{"formula": "Mg2In9Ga", "sg": "P4/mmm", "case": "neutral Mg interstitial, 24-atom cell", "xc": "optB88-vdW", "electronic DOS in a window of about ±0.4 eV centered on the Fermi energy [states/eV per atom]": 0.391}